Calculated properties

PBE0-D3(BJ)//ωB97X-D3(BJ) run on gas-phase dissociative ionization e⁻ + WCp(CO) → W(CO) + Cp⁺ + 2 e⁻ (remark: not checked against measurements; a ground state's spin is unsure) finished: thermochemical threshold energy at 0 K = 12.77 eV
PBE0-D3(BJ)//ωB97X-D3(BJ) run on the gas-phase dissociative ionization e⁻ + CH2FO → HCOF + H⁺ + 2 e⁻, parent molecule: fluoromethoxy radical (remark: not checked against measurements) finished: thermochemical threshold energy at 0 K = 14.19 eV
PBE0-D3(BJ)//ωB97X-D3(BJ) run on dissociative ionization of gaseous PF2Br into PF2 + Br⁺ + 2 e⁻ by electron impact (remark: not checked against measurements) finished: thermochemical threshold energy at 0 K = 14.72 eV
PBE0-D3(BJ)//ωB97X-D3(BJ) run on reaction Mn(CO)5(g) + e⁻ → Mn(CO)4⁻(g) + CO⁺(g) + e⁻ (remark: not checked against measurements) finished: thermochemical threshold energy at 0 K = 13.66 eV
ωB97M-V//ωB97X-D3(BJ) run on dissociative electron attachment to gas-phase TaHF yielding TaH⁻ + F (remark: not checked against measurements; a ground state's spin is unsure) finished: thermochemical threshold energy at 0 K = 5.56 eV
B2GP-PLYP-D3(BJ)//ωB97X-D3(BJ) run on reaction OsOF4(g) + e⁻ → OsF4(g) + O⁻(g) (remark: not checked against measurements; a ground state's spin is unsure) finished: thermochemical threshold energy at 0 K = 3.71 eV
B2GP-PLYP-D3(BJ)//ωB97X-D3(BJ) run on gas-phase ion-pair formation e⁻ + SiH2(OiPr) → SiH(OiPr)⁺ + H⁻ + e⁻ (remark: not checked against measurements) finished: thermochemical threshold energy at 0 K = 9.85 eV
B2GP-PLYP-D3(BJ)//ωB97X-D3(BJ) run on dissociative electron attachment to gas-phase HfCl4(PH3) yielding HfCl3(PH3)⁻ + Cl (remark: not checked against measurements; a ground state's spin is unsure) finished: thermochemical threshold energy at 0 K = 4.17 eV
B2GP-PLYP-D3(BJ)//ωB97X-D3(BJ) run on the gas-phase dissociative ionization e⁻ + B(CH2Ph)Cl2 → B(CH2Ph)Cl + Cl⁺ + 2 e⁻ (remark: not checked against measurements) finished: thermochemical threshold energy at 0 K = 18.04 eV
PBE0-D3(BJ)//ωB97X-D3(BJ) run on the gas-phase dissociative ionization e⁻ + ScI → Sc⁺ + I + 2 e⁻ (remark: not checked against measurements; includes a large, rough spin-orbit shift; a ground state's spin is unsure) finished: thermochemical threshold energy at 0 K = 9.65 eV
B2GP-PLYP-D3(BJ)//ωB97X-D3(BJ) run on gas-phase dissociative ionization e⁻ + SiCl2(NMe2) → SiCl(NMe2)⁺ + Cl + 2 e⁻ (remark: not checked against measurements) finished: thermochemical threshold energy at 0 K = 11.14 eV
B2GP-PLYP-D3(BJ)//ωB97X-D3(BJ) run on dissociative ionization of gaseous NiCl2 into NiCl + Cl⁺ + 2 e⁻ by electron impact (remark: not checked against measurements; spin-contaminated; an electronic state is unsure) finished: thermochemical threshold energy at 0 K = 17.17 eV